DFT results

A neutral missing Se atom (site 1 of 5) in trigonal In3Ga5Se5S3 [P3m1] (supercell size: 64 atoms) was studied in r²SCAN+D3(BJ), where its theoretical widest gap near the Fermi level equals 0.353 eV and its theoretical gap between filled and empty levels equals 0.353 eV.
Within HSE, a Fe atom occupying an Al lattice site in L12 titanium trialuminide [Pm-3m] (1 of 24 replaced) (remark: doubtful) is found to have a net spin moment of the cell of 2.549 μB.
Within GGA-PBEsol, a (010)-oriented surface of monoclinic NbTi5C6 [C2/m] (13.8-Å-thick slab) is found to have a work function of 3.86 eV.
The (11-20) surface of SrIrCuZn [R3m] (8.6 Å film) was studied in HSE, where its theoretical band gap equals 0.00 eV.
Within r²SCAN, a Mg atom occupying a Sc lattice site in cubic Laves phase ScIr2 (1 of 8 replaced) is found to have a density of states within about 0.4 eV of the Fermi level of 0.745 states/eV per atom.
Within GGA-PBEsol, the (010) surface of Y2Ni3B6 [Cmmm] (12.9 Å film) is found to have a density of states within about 0.2 eV of the Fermi level of 0.501 states/eV per atom.
A 2D sheet of ZrSe2I2 was studied in GGA-PBEsol, where its ionization energy equals 5.78 eV.
rhombohedral Rb3LaCl6 [R-3] was studied in AM05, where its theoretical widest gap near the Fermi level equals 5.009 eV and its theoretical gap between filled and empty levels equals 5.009 eV.
Within r²SCAN, orthorhombic Sc3Si [Pnma] is found to have a theoretical band gap of 0.00 eV.
Within HISS, a Co atom occupying a Pd lattice site in trigonal Sr6PdZn [P-31c] (1 of 4 replaced) is found to have a density of states within about 0.4 eV of the Fermi level of 0.744 states/eV per atom.
A Fe atom occupying a Ru lattice site (next to 4 Mo, 4 Ni and 4 Ru) in orthorhombic MoRu4Ni3 [Pmm2] (1 of 16 replaced) was studied in r²SCAN, where its substitution energy equals 0.24 eV.
Within BEEF-vdW, a Ni atom occupying a Co lattice site in cubic ScZrRuCo [F-43m] (1 of 8 replaced) (remark: doubtful: it includes the strain energy of another functional's geometry) is found to have a substitution energy of -0.35 eV.
trigonal NbMo3Se6Te2 [P3m1] was studied in HSE, where its density of states within about 0.4 eV of the Fermi level equals 0.212 states/eV per atom.
Within r²SCAN, tetragonal AgCu3 [P4/mmm] is found to have a density of states within about 0.2 eV of the Fermi level of 0.289 states/eV per atom.
Within r²SCAN, rhombohedral Ru2CoNi [R-3m] (remark: doubtful) is found to have a lowest optical phonon at the zone centre (negative if imaginary) of 96.69 cm⁻¹.
Within LDA, the (100) surface of FePdNi [I4mm] (6.5 Å film) is found to have a work function of 4.73 eV.